Simulation summary

When Ni3Co3Ga2 (space group Pmmm) (+2.4% biaxial strain in the (001) plane) is calculated with GGA-PBEsol, the volume is 11 Å³ per atom.
We ran MACE-MPA-0 (machine-learned potential) on Li6PO5I (space group F-43m) (+3% biaxial strain in the (001) plane) and found that its volume is 13 Å³ per atom.
When Ca3NbN3 (space group Cmcm) is calculated with GGA-PBEsol, the volume is 17 Å³ per atom.
When Ti4Co2LiIn4 (space group P2/m) is calculated with GGA-PBEsol, the volume is 17 Å³ per atom.
When AlGaMgO₄ (space group R3m) is calculated with DFT-LDA, the volume is 10 Å³ per atom.
We ran r2SCAN meta-GGA on HfZr₅C₃N₃ (space group Cm) and found that its volume is 12 Å³ per atom.
When Mn₅Co (space group P6̄2m) is calculated with MEAM (force field), the volume is 12 Å³ per atom.
We ran GGA-PBEsol on V₂CoNi₂Si₄ (space group P3m1) and found that its volume is 13 Å³ per atom.
When Sn₃Pt₂Se₁₀ (space group P3̄m1) (+1% biaxial strain parallel to (0001)) is calculated with rev-vdW-DF2, the volume is 24 Å³ per atom.
When MnCN₂ (space group P6₃/mmc) is calculated with SevenNet-l3i5 (machine-learned potential) (remark: not the ground state), the volume is 12 Å³ per atom.
We ran r2SCAN meta-GGA on Ti₈NiCu₃ (space group P4/mmm) and found that its volume is 15 Å³ per atom.
We ran GGA-PBEsol on FeSeO (space group P21/c) (at 5 GPa) and found that its volume is 11 Å³ per atom.
When LaOsSbO₆ (space group P312) is calculated with GGA-PBEsol, the volume is 14 Å³ per atom.
We ran BEEF-vdW on TaSn₃SSe₇ (space group P3m1) (+1% biaxial strain parallel to (0001)) and found that its volume is 28 Å³ per atom.
We ran HSE06 hybrid DFT on Gd₆Cu₂ZnAg₃ (space group I4mm) and found that its volume is 24 Å³ per atom.
We ran CHGNet 0.3.0 (machine-learned potential) on PdCo₂RhO₆ (space group R3) (R3 configuration, 100% heteroatomic pairs) and found that its volume is 10 Å³ per atom.